Within ωB97M-V//ωB97X-D3(BJ), the gas-phase dissociative electron attachment e⁻ + SeMe(OtBu) → SeMe⁻ + OtBu (remark: not checked against measurements) is found to have a thermochemical reaction threshold ΔE(0 K) of 0.60 eV.

An O atom (of a hydroxyl; neighbours Ga at 1.89 Å (which has 4 O), In at 2.23 Å (6 O); H at 0.975 Å; 0.98 Å from the defect) at interstitial H (charge +1; as a hydroxyl; nearest metals Ga at 2.5 Å, In at 2.7 Å, In at 3.0 Å, Zn at 3.0 Å and Ga at 3.1 Å) in amorphous multicomponent oxide with In, Ga and Zn cations in a mole ratio of 1:2:1 (1 eV broadening, energy scale calibrated to ZnO's measured peak) was studied in r2SCAN with half a core hole (remark: such values missed their lab check; a learned potential made the glass), where its E_onset (O K-edge, σ = 0.25 Mb) equals 534.23 eV, its absorption-weighted mean photon energy ⟨E⟩ at the O K edge from 528 to 548 eV equals 540.19 eV, its energy of the 1st of 2 peaks in the oxygen K-edge X-ray absorption spectrum equals 539.6 eV and its E_peak (O K-edge XAS, 2nd of 2 peaks) equals 544.6 eV.

Within rev-vdW-DF2, atomic O adsorbed on Rh(211) precovered with 5.6 Cl per nm² (1.07 nm² cell) is found to have a net Bader charge of the adsorbate of -0.73 e, a Δφ on adsorption of 0.01 eV and a highest adsorbate normal-mode frequency (harmonic approximation) of 475 cm-1.

Within r2SCAN, an O atom (bonded to 2 Ga; to 3 Ga without the defect; 1.68 Å from the defect) at interstitial H (charge -1; as a hydroxyl; nearest metals Ga at 2.3 Å, Zn at 2.5 Å, In at 2.6 Å, Ga at 3.1 Å and In at 3.1 Å) in amorphous multicomponent oxide with In, Ga and Zn cations in a mole ratio of 2:3:1 (remark: such values missed their lab check; a learned potential made the glass; metals trap two of the electrons, and in HSE06 such forms are almost never as stable as charge +1; includes a lasting rearrangement of the glass) is found to have a ¹⁷O quadrupolar coupling constant C_Q of -4.40 MHz and a η (EFG) of 0.89.